Calculated properties

Task: estimate the HSE06 on r²SCAN geometries result for a Zn atom (neighbours O at 1.95, 1.98, 2.07 and 2.11 Å; H at 1.69 Å; nearest metal Zn at 2.72 Å; 1.69 Å from the defect) at interstitial H (charge 0; as H on metal; nearest metals Zn at 1.7 Å, Ga at 2.2 Å, Zn at 2.8 Å, Ga at 2.8 Å and Ga at 3.0 Å) in non-crystalline InGaZnO4 (remark: a learned potential made the glass; this form is never the stable one in HSE06).
Answer: s contribution to the local spin moment in the PAW sphere -0.013 electrons, on-site p spin magnetisation within the PAW radius 0.018 electrons and d-orbital spin population in the atom's PAW sphere 0.066 electrons